First-principles data

trigonal Zn6S2Se3Te (P3m1)
functional: PET-OMAD-S+D3(BJ) (machine-learned potential)
shear modulus (Hill average): 28.17 GPa
Young's modulus (Hill average): 74.28 GPa
elastic constant C11: 106.7 GPa
elastic constant C12: 53.01 GPa
elastic constant C13: 42.03 GPa
elastic constant C33: 126.2 GPa

monoclinic SnSi5C2Ge4 (Cm)
functional: PET-MAD-S 1.6 (machine-learned potential)
shear modulus (Hill average): 62.72 GPa
Young's modulus (Hill average): 154.7 GPa
Poisson's ratio (Hill average): 0.234
Vickers hardness (empirical estimate): 9.470 GPa
longitudinal speed of sound in a polycrystal: 6.413 km/s
transverse speed of sound in a polycrystal: 3.781 km/s

tetragonal Mn2HgTe3 (I-4m2)
functional: PET-OMat-S (machine-learned potential)
remark: not the ground state
shear modulus (Hill average): 12.24 GPa
Young's modulus (Hill average): 32.61 GPa
elastic constant C11: 52.64 GPa
elastic constant C12: 17.79 GPa
elastic constant C13: 27.57 GPa
elastic constant C33: 39.81 GPa

trigonal Nb3CP2 (P-3m1)
functional: MACE-MPA-0 (machine-learned potential)
shear modulus (Hill average): 74.19 GPa
Young's modulus (Hill average): 195.7 GPa
elastic constant C11: 326.5 GPa
elastic constant C12: 128.1 GPa
elastic constant C13: 136.1 GPa
elastic constant C33: 206.3 GPa